Rh_5/SiO2(101) (α-cristobalite, 4.9 NH2 nm⁻²) (best structure from the search, no reaction with the substrate) was studied in rev-vdW-DF2 (remark: the same calculation in r2SCAN+rVV10 missed its lab check; rests on an intact structure that is metastable against reacting with the surface; the surface is metastable, as it has a lower form), where its energy to split into adsorbed clusters of 3 and 2 atoms equals 2.08 eV. Within rev-vdW-DF2 on r²SCAN+rVV10 geometries, the reaction Si-H + HBr → Si-Br + H2 of one molecule with one Si-H bond in amorphous SiCN:H dielectric whose H atomic fraction is 21% (represented by Si46N32C26H28) (r(Si–H) = 1.49 Å, one bond selected for low ETS, attacked Si CN = 1 (H) + 3 (C), leaving H CN = 1 (Si)) (remark: barely checked against measurements; the glass is a bond-switching model; this glass's gap and easiest reactions may be those of defects; probably about 0.2 eV too low, to judge by coupled cluster on molecules) is found to have a transition-state energy (relative to the free gas and the empty glass) of 0.51 eV and an activation barrier (from the molecule's lowest state beside the bond) of 0.61 eV. Within r²SCAN on HSE06 geometries, Sn-site Mo in rutile tin dioxide (charge +1, spin 1/2, about D2h symmetry, nucleus: O with 1 Mo at 1.99 Å and 2 Sn at 2.10 to 2.11 Å, 1.99 Å from the atom with the most spin, mean of 4 alike) (remark: in a test radical the isotropic part was over 25% off the all-electron value) is found to have an isotropic ¹⁷O hyperfine coupling a of -1.36 MHz and an axial ¹⁷O hyperfine coupling b (A∥ = a + 2b) of -3.22 MHz. a shorted capacitor of tetragonal (P4mm) BaTiO3 (001) between Al(001) electrodes (16 cation planes thick, ending in TiO2 below and BaO above, fcc Al strained to fit the film, started as one domain, polarized away from the top interface) was studied in TASK on r²SCAN+rVV10 geometries (remark: not checked against measurements; an electrode reconstructed; carriers spilled into the film in r2SCAN+rVV10, so barriers and fields reflect a pinned band edge, not the interface), where its out-of-plane electric field in the film (negative if it opposes the polarization) equals 0.9 MV/cm. An O atom (neighbours In at 2.09 Å (which has 5 O), In at 2.18 Å (5 O), In at 2.25 Å (5 O), In at 2.35 Å (5 O); 2.8 Å from the defect) at interstitial H (charge -1; as H on metal; nearest metals In at 1.9 Å, In at 2.2 Å, Ga at 2.9 Å, Zn at 2.9 Å and In at 3.1 Å) in In-Ga-Zn oxide (amorphous, 10:1:1 metal atomic ratio) was studied in DFT (r2SCAN) (remark: not checked against measurements; a learned potential made the glass; usually not the lowest form at this charge; without the cell's charged background, about 0.2 eV higher per unit of positive charge; with the core hole its sign may differ), where its initial-state O 1s binding-energy shift (relative to its element's mean in the defect-free film) equals 0.17 eV and its initial-state O 1s binding-energy shift (relative to the same atom without the defect) equals 0.33 eV. The ligand transfer F* + AlCl(CH3)2 → CH3* + AlFCl(CH3), which hands CH3 to a top Al atom (originally bonded to 5 F) on α-AlF3(11-20) (surface unit cell of 1.39 nm²) was studied in r²SCAN+rVV10, where its Bader charge of the reacting F atom at the transition state equals -0.92 e and its Bader charge of the reacting C atom at the transition state equals -0.83 e. Within binary-encounter-Bethe (BEB) theory on G0W0 levels//ωB97X-D3(BJ), gaseous Zr(GeH3)Cl3 (name: trichloro(germyl)zirconium) (remark: not checked against measurements) is found to have a total electron-impact ionization cross section at 70 eV of 19.3 Å², a total electron-impact ionization cross section at 100 eV of 18.2 Å², a total electron-impact ionization cross section at 200 eV of 13.9 Å², a total electron-impact ionization cross section at 500 eV of 7.86 Å² and a total electron-impact ionization cross section at 1000 eV of 4.70 Å². layered hexagonal AlN alloyed with Mg and Ge (8.33% and 8.33% of the cation sublattice, respectively), flat layers imposed (relaxed lattice parameters and positions (zero stress), one Al40Mg4Ge4N48 SQS, no configurational averaging) was studied in r²SCAN+rVV10, where its volume per cation site equals 19.82 Å³ and its c/a ratio equals 1.262. Within PBEsol on HSE06 geometries, Hf-site Tc in monoclinic hafnia (P2_1/c) (charge +1, spin 1, about C1 symmetry, nucleus: O with 1 Tc at 1.93 Å and 2 Hf at 2.14 to 2.20 Å, 1.93 Å from the atom with the most spin) is found to have an isotropic ¹⁷O hyperfine coupling a of -3.04 MHz, an axial ¹⁷O hyperfine coupling b (A∥ = a + 2b) of -5.52 MHz, a quadrupole coupling eQVzz/h of ¹⁷O of -3.67 MHz and a net spin on the atom (in its Voronoi cell) of 0.098 electrons. Vanadium (V, which isn't a vacancy) on Si's site next to interstitial C in 4H-SiC (P63mc) (4H polytype, charge +1, spin 1, on the quasi-cubic site of Si, about C3v symmetry, nucleus: V with 5 C at 1.75 to 2.24 Å and 3 Si at 2.58 Å, part of the defect and with the most spin) was studied in r²SCAN on HSE06 geometries (remark: not checked against measurements; the ground state is unsure), where its quadrupole coupling eQVzz/h of ⁵¹V equals 7.85 MHz. Within r²SCAN+rVV10, a neutral Si atom on In's site in unpassivated clean InAs(110) surface (surface cell area 1.57 nm²) is found to have a mean length of the Si atom's bonds to the host (in the top atomic layer) of 2.38 Å, a mean length of the Si atom's bonds to the host (in the second atomic layer) of 2.39 Å, a mean length of the Si atom's bonds to the host (in the third atomic layer) of 2.41 Å, a mean length of the Si atom's bonds to the host (in the fourth atomic layer) of 2.42 Å and a mean length of the Si atom's bonds to the host (in the sixth atomic layer) of 2.43 Å. the gas-phase allyl–chloride exchange CpMo(CO)2(allyl) + Al(CH3)2Cl → CpMo(CO)2Cl + Al(CH2CHCH2)(CH3)2 was studied in ωB97M-V//ωB97X-D3(BJ), where its Eckart tunneling factor at the highest transition state (100 °C) equals 1, its Eckart tunneling factor at the highest transition state (200 °C) equals 1, its Eckart tunneling factor at the highest transition state (300 °C) equals 1 and its Eckart tunneling factor at the highest transition state (400 °C) equals 1.